Computed values

Crystal, Space group, Case, Method, Remark, Result
HfS3, P21/m, +3% uniaxial strain along [100], optB88-vdW, -, lowest zone-center optical phonon frequency (negative if imaginary) 57.94 cm⁻¹
KIF2, P63/mmc, -3% biaxial strain in the (10-10) plane, LDA+SOC, -, atomic volume 22.7 A^3/atom
Cd3Hg2S4Te, Imm2, +1.5% biaxial strain in the (100) plane, Stillinger-Weber (force field), without LO-TO splitting, maximum zone-center phonon frequency (no LO-TO splitting) 366 cm⁻¹
Ag1 As1 Cl6 Rb2, Fm-3m, on the lattice of Rb2ScAgCl6, DFT-HSE06, -, calculated direct band gap 3.300 eV
Ta-Nb-Cu-Al compound TaNbCuAl3, R3m, "+2% uniaxial strain along [1-100], other dimensions held", DFT-PBEsol, without LO-TO splitting, maximum zone-center phonon frequency (no LO-TO splitting) 526 cm⁻¹
La-Rh-Pt compound LaRhPt, Imma, -, optB88-vdW, -, calculated Eg 0.00 eV
B33 NiTi, -, -1% biaxial strain in the (001) plane, TM, -, DOS within ~0.2 eV of EF 0.663 states/eV per atom; mean Fermi velocity ⟨vF⟩ 2.130 10⁵ m/s
Cl1 H2 Lu1, R-3m, -, DD-r²SCANH, -, calculated Eg 3.14 eV
Mg2Pb3S5, R-3m, -1% uniaxial strain along [1-100], DFT (LDA), -, energy relative to the unstrained structure 0.555 meV/atom; stress along the uniaxial loading direction (positive for tension) -0.832 GPa
C1 N3 Ta3 Ti1, Pm, -, DFT (LDA), -, DOS within ~0.2 eV of EF 0.555 states/eV per atom
Mg4ZnCdO6, C2/m, -, DFT-r2SCAN, -, static relative permittivity 15.4
In6WO12, R-3, +1.5% biaxial strain in the (0001) plane, B3LYP, -, calculated Eg 3.89 eV
KTlSn2Br6 (potassium thallium tin bromide), R3, -, MACE-MPA-0 (machine-learned potential), -, enthalpy of formation -1.16 eV per atom
Mg-La-Ga compound Mg4LaGa3, P4/mmm, -, DFT-PBEsol, -, lowest zone-center optical phonon frequency (negative if imaginary) 75.42 cm⁻¹; ρph(300 K) in the ab plane 13.04 μΩ-cm; phonon contribution to the c-axis resistivity at 300 K 26.74 μΩ-cm; electron-phonon mass enhancement parameter λ 0.260; 300 K electron mean free path 12.92 nm
K2TlTaSe4 (potassium thallium tantalum selenide), I-42m, -2.4% biaxial strain in the (001) plane, DFT-r2SCAN, -, (001) out-of-plane strain 0.695 %
ordered Sc0.8In0.2N, Immm, -, PBE0, -, incompressibility 212 GPa